* CdPtSn [F-43m]: DFT (PBE) calculated band gap 0.00 eV
* Tl2FeIF4 [P21/c]: r2SCAN meta-GGA volume 20.4 A^3/atom